Calculated properties

Crystal & Space group & Case & Functional & Remark & Result & experiment \\
\hline
rock salt SnTe & - & (001) face, 12.8 Å thin film & PBEsol & doubtful: it includes the strain energy of another functional's geometry & γ$_{surf}$ 0.21 J/m^2 & - \\
Hf$_{3}$Sb & P6$_{3}$/mmc & (0001) face, 7.7 Å thin film & LDA & - & work function 4.29 eV & - \\
HgTe & P3$_{2}$21 & (10-10) face, 15.1 Å thin film & PBE+D3(BJ) & - & electron affinity (EA) 4.15 eV & HgTe (F-43m): electron affinity = 5.5 eV \\
Ni3PtSi4 & Pm & neutral C interstitial, 32-atom cell & PBEsol & - & D(E) averaged from about 0.4 eV below to about 0.4 eV above E$_{F}$ 0.309 states/eV per atom & - \\
W4S7Se & Cm & neutral W vacancy (site 4 of 4), 24-atom cell & PBE+D3(BJ) & - & calculated electronic gap between occupied and empty levels 0.047 eV & - \\
Si$_{4}$C$_{3}$Ge & Cm & - & PBEsol & - & atomic volume 12.6 Å^3/atom & - \\
LaPd$_{2}$Zn & P6$_{3}$/mmc & Va$_\text{Zn}^{×}$, 32-atom host supercell & PBEsol & - & mean outward NN displacement Δr around the defect -0.022 Å; greatest distance moved by any host atom 0.044 Å & - \\
SnHfGe$_{2}$ & R3m & (11-20) face, 6.5 Å thin film & PBE & doubtful: the cells may differ in a second way, such as a distortion that only some of them made, so their differences needn't come from the stated change & γ$_{surf}$ 0.27 J/m^2 & - \\
PtOS & P3m1 & - & rVV10 & - & G$_{H}$ 47.58 GPa; Hill Young's modulus E$_{H}$ 119.1 GPa; second-order elastic constant C$_{11}$ 247.0 GPa; second-order elastic constant C$_{12}$ 75.49 GPa; second-order elastic constant C$_{13}$ 40.33 GPa; second-order elastic constant C$_{33}$ 67.70 GPa & - \\
Na3Cl2Br & P-6m2 & neutral Cu interstitial, 24-atom cell, from the pure elements & r2SCAN & doubtful: it includes the strain energy of another functional's geometry & energy of formation 3.85 eV & - \\
In$_{2}$AlAsSb$_{2}$ & P3m1 & Se$_\text{Sb}$ (next to 1 Al and 3 In), 1/8 substitution & PBEsol & - & energy of substitution -0.49 eV & - \\
HfWN$_{2}$ & P-6m2 & Nb$_\text{W}$, Nb doping level: 25% & r²SCAN+rVV10 & - & D(E) averaged from about 0.4 eV below to about 0.4 eV above E$_{F}$ 0.164 states/eV per atom & - \\